| Formula | Space group | Case | Theory | Ionisation energy by DD-RSH-CAM [eV] | Electron affinity by DD-RSH-CAM [eV] | observed |
|---|---|---|---|---|---|---|
| Zn2ScO2N | P-3m1, No. 164 | (10-10) face | DD-RSH-CAM, with the vacuum from r2SCAN+rVV10 | 4.86 | 2.30 | - |
| wurtzite aluminum arsenide | P63mc, No. 186 | (10-10) face | DD-RSH-CAM, with the vacuum from r2SCAN+rVV10 | 5.80 | 3.27 | AlAs (F-43m): ionisation energy = 6 eV, electron affinity = 3.5 eV (approximate value) |